rVV10 run on GaCl in C2/m, free-standing 2D crystal, 3-layer (remark: doubtful: the gap is so narrow that the bands may be inverted) finished: hole mass (harmonic mean over directions) = 0.042 m_e
r²SCAN+D3(BJ) run on PdCs2Se2 in Pbam finished: hole mass (harmonic mean over directions) = 0.954 m_e
r²SCAN+D3(BJ) run on Mo5S3Se7 in Cm finished: hole mass (harmonic mean over directions) = 0.857 m_e
DFT (PBEsol) run on Na4LiRuO4 in C2 finished: hole mass (harmonic mean over directions) = 2.232 m_e, largest spin moment on one atom = 2.090 μB, energy of mixing from Li5RuO4 and Na5RuO4 in the C2/m structure = 32.65 meV/atom